Simulation summary

BaSr2As4 (Fdd2)
functional: r2SCAN+rVV10
closest As–As contact distance: 2.45 Å
Sr–As nearest-neighbor distance: 3.16 Å
Ba–As nearest-neighbor distance: 3.27 Å

SrCoGe₂O₆ (C2/c)
functional: r2SCAN+U
Ge–O nearest-neighbor distance: 1.72 Å
Co–O nearest-neighbor distance: 2.10 Å
Sr–O nearest-neighbor distance: 2.49 Å

Gd(TeO₃)Br (Pnma)
functional: r2SCAN
Te–O nearest-neighbor distance: 1.85 Å
Gd–O nearest-neighbor distance: 2.22 Å
Gd–Br nearest-neighbor distance: 2.99 Å

ZrTi5Ni6 (Cmmm)
functional: r2SCAN
Ti–Ni nearest-neighbor distance: 2.49 Å
Zr–Ni nearest-neighbor distance: 2.77 Å

Sc₄Ni₂InSi₄ (C2/m)
functional: r2SCAN
Ni–Si nearest-neighbor distance: 2.30 Å
Sc–Si nearest-neighbor distance: 2.74 Å
In–Si nearest-neighbor distance: 2.77 Å

Ti₁₂MoSn₃ (Pmmm)
functional: r2SCAN
closest Ti–Ti contact distance: 2.49 Å
Ti–Mo nearest-neighbor distance: 2.72 Å
Ti–Sn nearest-neighbor distance: 2.87 Å

SrCaCu2 (R3m)
functional: r2SCAN+rVV10
closest Cu–Cu contact distance: 2.43 Å
Ca–Cu nearest-neighbor distance: 3.01 Å
Sr–Cu nearest-neighbor distance: 3.18 Å

W₅O₁₁(PO₄)₂ (P2₁)
functional: r2SCAN+U
P–O nearest-neighbor distance: 1.52 Å
W–O nearest-neighbor distance: 1.81 Å

Na₄NiRuO₆ (C2)
functional: r2SCAN+U
Ru–O nearest-neighbor distance: 1.93 Å
Ni–O nearest-neighbor distance: 1.97 Å
Na–O nearest-neighbor distance: 2.23 Å

Y2Rh2Bi (P4/mbm)
functional: r2SCAN
closest Rh–Rh contact distance: 2.84 Å
Y–Rh nearest-neighbor distance: 2.84 Å
Rh–Bi nearest-neighbor distance: 3.00 Å

ordered Sr₀.₇₅Ca₀.₂₅Zn (P4/mmm)
functional: r2SCAN
Ca–Zn nearest-neighbor distance: 3.17 Å
Sr–Zn nearest-neighbor distance: 3.34 Å

(HCl)(HI) (Cm)
functional: r2SCAN+rVV10
H–Cl nearest-neighbor distance: 1.31 Å
H–I nearest-neighbor distance: 1.63 Å

AgZnAsS₃ (Cc)
functional: r2SCAN
As–S nearest-neighbor distance: 2.25 Å
Zn–S nearest-neighbor distance: 2.32 Å
Ag–S nearest-neighbor distance: 2.54 Å

C9H11ClN2O (P-1)
functional: r2SCAN+rVV10
H–O nearest-neighbor distance: 0.98 Å
H–N nearest-neighbor distance: 1.03 Å
C–H nearest-neighbor distance: 1.08 Å
C–N nearest-neighbor distance: 1.34 Å
closest C–C contact distance: 1.36 Å
H–Cl nearest-neighbor distance: 2.13 Å

Sc₂Mg₇ (P3̄1m)
functional: r2SCAN
closest Mg–Mg contact distance: 3.17 Å
Sc–Mg nearest-neighbor distance: 3.19 Å

Cu₂MgMn₄(PO₄)₆ (P1)
functional: r2SCAN+U
P–O nearest-neighbor distance: 1.49 Å
Mn–O nearest-neighbor distance: 1.84 Å
Cu–O nearest-neighbor distance: 1.92 Å
Mg–O nearest-neighbor distance: 2.01 Å

Ba4Ga6O12S (I-43m)
functional: r2SCAN
Ga–O nearest-neighbor distance: 1.83 Å
Ba–O nearest-neighbor distance: 2.65 Å
Ba–S nearest-neighbor distance: 3.12 Å

CuAsTe₃ (Cmc2₁)
functional: r2SCAN+rVV10
Cu–Te nearest-neighbor distance: 2.54 Å
closest Te–Te contact distance: 2.78 Å
As–Te nearest-neighbor distance: 2.83 Å

ordered Ba₀.₅Sr₀.₅Zn₂ (Imm2)
functional: r2SCAN
closest Zn–Zn contact distance: 2.72 Å
Sr–Zn nearest-neighbor distance: 3.23 Å
Ba–Zn nearest-neighbor distance: 3.29 Å

Na₂Zn₃ScF₁₂ (R3̄m)
functional: r2SCAN
Zn–F nearest-neighbor distance: 1.93 Å
Sc–F nearest-neighbor distance: 2.03 Å
Na–F nearest-neighbor distance: 2.40 Å

CaBi₂O₅ (C2/c)
functional: r2SCAN
Bi–O nearest-neighbor distance: 2.06 Å
Ca–O nearest-neighbor distance: 2.25 Å

InIBr₂ (C2/m)
functional: r2SCAN+rVV10
In–Br nearest-neighbor distance: 2.70 Å
In–I nearest-neighbor distance: 2.89 Å

BaAu₃Al₄ (P4/mmm)
functional: r2SCAN
Au–Al nearest-neighbor distance: 2.60 Å
Ba–Au nearest-neighbor distance: 3.46 Å

Np₂AsN₂ (P3̄m1)
functional: r2SCAN
Np–N nearest-neighbor distance: 2.23 Å
Np–As nearest-neighbor distance: 2.97 Å

K₂Ac₂Hf₃O₁₀ (I4/mmm)
functional: r2SCAN
Hf–O nearest-neighbor distance: 1.90 Å
Ac–O nearest-neighbor distance: 2.64 Å
K–O nearest-neighbor distance: 2.66 Å

Ca₂PdGa (P2₁/m)
functional: r2SCAN
Pd–Ga nearest-neighbor distance: 2.50 Å
Ca–Pd nearest-neighbor distance: 3.06 Å
Ca–Ga nearest-neighbor distance: 3.10 Å

RbNaCu2I4 (I222)
functional: r2SCAN+rVV10
Cu–I nearest-neighbor distance: 2.44 Å
Na–I nearest-neighbor distance: 3.07 Å
Rb–I nearest-neighbor distance: 3.68 Å

Rb₂Mg₅Sb₄ (Cmcm)
functional: r2SCAN+rVV10
Mg–Sb nearest-neighbor distance: 2.79 Å
Rb–Sb nearest-neighbor distance: 3.71 Å

Pd7InBi2Sb2 (C2/m)
functional: r2SCAN
Pd–Sb nearest-neighbor distance: 2.62 Å
Pd–Bi nearest-neighbor distance: 2.80 Å
Pd–In nearest-neighbor distance: 2.84 Å
closest Pd–Pd contact distance: 2.84 Å

W3Cr4 (I4/mmm)
functional: r2SCAN
closest Cr–Cr contact distance: 2.61 Å
W–Cr nearest-neighbor distance: 2.61 Å

SrRhIrSn₂ (P4/nmm)
functional: r2SCAN
Ir–Sn nearest-neighbor distance: 2.63 Å
Rh–Sn nearest-neighbor distance: 2.64 Å
Sr–Sn nearest-neighbor distance: 3.48 Å

RhUS₃ (Pnma)
functional: r2SCAN
Rh–S nearest-neighbor distance: 2.36 Å
U–S nearest-neighbor distance: 2.70 Å